We ran r2SCAN on an O atom (neighbours Ga at 1.91 Å (which has 5 O), Zn at 1.94 Å (3 O), In at 2.12 Å (5 O); 2.93 Å from the defect) at an O vacancy (charge +1; the missing O was bonded to 1 In, 1 Ga and 2 Zn; nearest metals Ga at 1.6 Å, In at 2.1 Å, Zn at 2.5 Å, Zn at 2.5 Å and Zn at 3.7 Å) in InGaZnO4 (amorphous, quench rate = 3 K/ps) (remark: a learned potential made the glass; this form is never the stable one in HSE06) and found that its N_s↑ − N_s↓ in the atom's PAW sphere is 0.005 electrons and its p component of the local spin magnetization in the PAW sphere is 0.066 electrons.